DFT results

When the reaction Ru(dmbd)(CO)3(g) + 3 H2(g) → Ru(s) + 2 C2H4(g) + 3 CO(g) + 2 CH4(g) (dmbd: 2,3-dimethylbutadiene) is calculated with RPBE//rev-vdW-DF2 (remark: this method missed its lab check, putting depositions too far uphill), the electronic energy change of the reaction, ΔE is 0.81 eV, the thermodynamic driving force as ΔG of reaction at 200 °C, each gas at 1 bar is -1.45 eV, the thermodynamic driving force as ΔG of reaction at 300 °C, each gas at 1 bar is -1.95 eV and the thermodynamic driving force as ΔG of reaction at 400 °C, each gas at 1 bar is -2.43 eV.